First-principles data

Calculations on Y6Si2AsSe3 (space group #12) with r2SCAN yield a spectral width of the hyperbolic regime of 0.00 eV and a mean interband ε″ (800–2500 nm) of 4.4.
With r2SCAN, we obtain for intermetallic ScAuAl (space group #190) a spectral width of the hyperbolic regime of 0.00 eV and a mean interband ε″ (800–2500 nm) of 32.
Calculations on La2Ir3AuSn4 (space group P-4m2) with r2SCAN yield a spectral width of the hyperbolic regime of 0.00 eV and a mean interband ε″ (800–2500 nm) of 37.
With r2SCAN, we obtain for BaNi5Ge2 (space group Immm) a spectral width of the hyperbolic regime of 0.00 eV and a mean interband ε″ (800–2500 nm) of 38.
Calculations on Ca2Pd3AuSb4 (space group P-4m2) with r2SCAN yield a spectral width of the hyperbolic regime of 0.00 eV and a mean interband ε″ (800–2500 nm) of 35.
Calculations on the yttrium scandium gold oxide Y2ScAuO (space group #123) with r2SCAN yield a spectral width of the hyperbolic regime of 0.00 eV and a mean interband ε″ (800–2500 nm) of 22.
With r2SCAN, we obtain for intermetallic Mg5ZrPd6 (space group #71) a spectral width of the hyperbolic regime of 0.00 eV and a mean interband ε″ (800–2500 nm) of 45.
Calculations on Sc2AuZn2 (space group Cm) with r2SCAN yield a spectral width of the hyperbolic regime of 0.00 eV and a mean interband ε″ (800–2500 nm) of 50.
Calculations on intermetallic Sc2TiNi2 (space group #71) with r2SCAN yield a spectral width of the hyperbolic regime of 0.00 eV and a mean interband ε″ (800–2500 nm) of 46.
Calculations on Al8BC5 (space group #166) with r2SCAN yield a spectral width of the hyperbolic regime of 0.22 eV and a mean interband ε″ (800–2500 nm) of 7.7.
Calculations on Mg3Ag3Zn2 (space group Immm) with r2SCAN yield a spectral width of the hyperbolic regime of 0.00 eV and a mean interband ε″ (800–2500 nm) of 23.
With r2SCAN, we obtain for intermetallic FePd2Pt (space group #123) a spectral width of the hyperbolic regime of 0.00 eV and a mean interband ε″ (800–2500 nm) of 43.